First-principles data

crystal & space group & case & method & remark & result \\
\hline
ZnGaInO4 & No. 10 & complex of hydrogen at an interstitial site and lithium replacing zinc, Ga and Zn ordered in rows, charge +1, spin 1/2, about C1 symmetry, nucleus: Ga with 5 O at 1.85 to 2.10 Å, 1.98 Å from the atom with the most spin & HSE06 & the isotropic part lacks core polarization & ⁶⁹Ga A-tensor eigenvalue of least magnitude -59.4 MHz; ⁶⁹Ga A-tensor eigenvalue of intermediate magnitude -61.0 MHz; largest-magnitude principal value of the ⁶⁹Ga hyperfine tensor -63.2 MHz \\
dried non-crystalline SiO2 with strained, surface-exposed Si and free OH at an areal density of 1.4 nm⁻² & - & C atom (bonded to O and 2 C) of intact adsorbed acetone, adsorbate coverage of 0.69 per nm² & r²SCAN on r²SCAN+rVV10 geometries & one small patch, and a learned potential made the glass; the surface is metastable, as it has a lower form; at best metastable, as a reacted form is lower; less sure, as electrons probably drifted into a level that the hole pulls down & Bader charge on C in the core-hole state, including the charge of the hole -0.17 e; adsorbate Bader electron gain in the core-hole state (overstates charge transfer) 0.52 \\
monoclinic HfO2 & P21/c & interstitial H next to interstitial N, net spin 1 μB at charge +1 and 0 μB at charge 0, in a metastable form at charge 0 & DD-r²SCAN & one charge is never the lowest (negative U); the host also self-traps holes; such values missed their lab check & emission FWHM at 0 K for hole capture in charge state 0 0.57 eV \\
Si(100)-(2×1):Cl with one Cl on each dimer atom & - & etch step (*Si)2(*SiCl)SiCl + HCl(g) → (*Si)2SiCl2 + *SiHCl (HCl breaking the Si-Si dimer bond), 1.18 nm² surface cell & r²SCAN+rVV10 & - & interatomic Si-Cl distance in the activated complex (bond made by the reaction) 3.12 Å; interatomic Si-H distance in the activated complex (bond made by the reaction) 1.75 Å; r(Cl-H) at the TS, bond broken 1.81 Å; Si–Si distance at the saddle point, bond broken by the reaction 2.93 Å; lower bound on the imaginary frequency of the transition state 701 cm^-1 \\
Ru & P63/mmc & free-standing 0.68 nm thick (11-20) film, 5 atomic layers, 300 K, current along [1-100] & PBEsol on rescaled r²SCAN geometries & not checked against measurements; functionals differ widely on its moments & G_ball/W (ΔE_F = -0.2 eV) 8.14 G₀/nm; G_ball/W (ΔE_F = -0.1 eV) 8.48 G₀/nm; G_ball/W (ΔE_F = +0.1 eV) 7.35 G₀/nm; G_ball/W (ΔE_F = +0.2 eV) 7.14 G₀/nm \\
amorphous In-Ga oxide (In:Ga = 3:1) & - & O atom (bonded to 4 In; 3.21 Å from the defect) at an O vacancy holding one H (charge +1; as H on metal; the missing O was bonded to 4 In; nearest metals In at 2.0 Å, In at 2.4 Å, In at 2.5 Å, In at 2.6 Å and In at 3.2 Å) & HSE06 on r²SCAN geometries & such values missed their lab check; a learned potential made the glass & NQCC C_Q for ¹⁷O 3.79 MHz \\